First-principles data

compound; space group; case; functional; remark; result
gaseous GeH3CH2CH3; -; -; ωB97X-D3(BJ); -; dipole moment μ 0.81 D
the gas-phase dissociative ionization e⁻ + Si(OEt)4 → Si(OEt)3 + OEt⁺ (rearranged) + 2 e⁻; -; -; ωB97M-V//ωB97X-D3(BJ); not checked against measurements; thermochemical threshold at 0 K 11.64 eV
fluorine-covered α-cristobalite SiO2(101) at 4.9 F atoms/nm²; -; etch step (*O)3SiF + Cl(g) → (*O)2SiClF + *O• (Cl• breaking the Si-O back bond, from the Si side), supercell cross-section 1.63 nm²; transition-state theory on RPBE//r2SCAN+rVV10; "r2SCAN+rVV10 missed its lab check on barriers; a lower path may exist; semilocal DFT tends to lower or remove radicals' barriers; without the halogen atom's spin-orbit coupling"; "log₁₀ of the barrier-crossing rate (s⁻¹ per free site) from the gas phase at 25 °C and 1 Torr -17.0; log₁₀ of the barrier-crossing rate (s⁻¹ per free site) from the gas phase at 250 °C and 1 Torr -7.8; log₁₀ of the barrier-crossing rate (s⁻¹ per free site) from the gas phase at 600 °C and 1 Torr -2.8"
dissociation of adsorbed MoH2 into adsorbed MoH and H on Mo(321); -; -; r2SCAN+rVV10//rev-vdW-DF2; the same calculation in rev-vdW-DF2 missed its lab check; E_TS − E_IS, with the adsorbed reactant as initial state 0.21 eV
centrosymmetric orthorhombic (Pbcn) Hf0.5Zr0.5O2 with Ti dopants on 37.5% of the metal sites; -; unstressed, disorder represented by a single Ti12Hf10Zr10O64 quasirandom cell; r2SCAN+rVV10; -; "mean Bader charge on Ti atoms 2.37 e; mean Bader charge on Hf atoms 2.73 e; mean Bader charge on Zr atoms 2.70 e; mean Bader charge on O atoms -1.29 e"
Si_Ga at the 180° domain wall parallel to (10-10) in hexagonal wurtzite GaN; -; IDB* zigzag inversion boundary, net charge +1 on the defect, defect density on the wall 1 per 99 Å², wall moving as a whole flat front; PBEsol on r2SCAN+rVV10 geometries; not checked against measurements; DW migration barrier, defect-free, same wall area 3.305 eV
clean TiN(100); -; "reaction CHO2* → CHO* + O* at a full inhibitor layer of HCOOH (bound by HCOOH → CHO2* + ½ H2; 5.6 per nm²), simulation cell cross-section 1.78 nm²"; transition-state theory on rev-vdW-DF2//r2SCAN+rVV10; "r2SCAN+rVV10 missed its lab check on layers' densities and losses; the product can fall back, so it assumes a further step that takes 1 s; the products may lie far above their lowest places; with estimated vibrations"; "log10 of the net turnover frequency in s⁻¹ at 150 °C, neglecting competing reactions -26.9; log10 of the net turnover frequency in s⁻¹ at 250 °C, neglecting competing reactions -21.8; log10 of the net turnover frequency in s⁻¹ at 350 °C, neglecting competing reactions -18.4; log10 of the net turnover frequency in s⁻¹ at 450 °C, neglecting competing reactions -15.9"
ZnInGaO4; R3m, no. 160; interstitial magnesium (Mg_i), ordered cell, defect charge +2, defect density 1e20 cm⁻³, scattering by free carriers not included; r2SCAN + T-matrix and Boltzmann transport; "this method missed its lab check on dopants that give free carriers; the defect's scattering is probably a little low; the real, disordered material conducts heat much less well"; "average phonon-defect scattering rate at 0.5 THz 0.025 ns⁻¹; average phonon-defect scattering rate at 1 THz 0.35 ns⁻¹; average phonon-defect scattering rate at 1.5 THz 2.1 ns⁻¹; average phonon-defect scattering rate at 2 THz 9.0 ns⁻¹; average phonon-defect scattering rate at 3 THz 110 ns⁻¹; average phonon-defect scattering rate at 4 THz 140 ns⁻¹"
amorphous In-Zn mixed oxide with a molar In-to-Zn ratio of 1:1; -; "Zn atom (bonded to 4 O; 2.00 Å from the defect) at an O vacancy (charge 0; the missing O was bonded to 2 In and 1 Zn; nearest metals In at 1.7 Å, Zn at 2.0 Å, In at 2.2 Å, In at 3.1 Å and Zn at 3.8 Å)"; LAK on r2SCAN geometries; "such values missed their lab check; a learned potential made the glass"; ⁶⁷Zn quadrupolar coupling constant C_Q -23.4 MHz
zinc-blende AlAs; F-43m; In on Al's site, neutral, 1e20 defects/cm³; r2SCAN + T-matrix and Boltzmann transport; this method missed its lab check; "κ_L (300 K, defect mass perturbation only) 42.6 W/mK; κ_L (300 K, defect IFC perturbation only) 74.7 W/mK"
Cu (111), bare; -; "reaction HfCp(NMe2)3 → C11H22HfN3* + H* (by C-H scission; HfCp(NMe2)3 = (cyclopentadienyl)tris(dimethylamido)hafnium) at a full inhibitor layer of benzenethiol (bound by PhSH → C6H5S* + ½ H2; 5.4 per nm²), 1.48 nm² slab cell, gas phase at 10 Pa"; transition-state theory on optB88-vdW//r2SCAN+rVV10; "not checked against measurements; a surface atom is drawn up, over an unknown barrier; from a constrained structure, not a true saddle; its electronic state is in doubt; with estimated vibrations"; log10 of the forward rate constant from the adsorbed state (s⁻¹) at 250 °C -18.8
YNi2B2C; I4/mmm, no. 139; relaxed using the r2SCAN functional; PBEsol; -; "ballistic conductance per unit area across the (001) plane 0.665 ×10¹⁵ S/m²; ballistic conductance per unit area across the (100) plane 0.745 ×10¹⁵ S/m²; ballistic conductance per unit area across the (110) plane 0.790 ×10¹⁵ S/m²; ballistic conductance per unit area across the (101) plane 0.749 ×10¹⁵ S/m²; ballistic conductance per unit area across the (111) plane 0.781 ×10¹⁵ S/m²"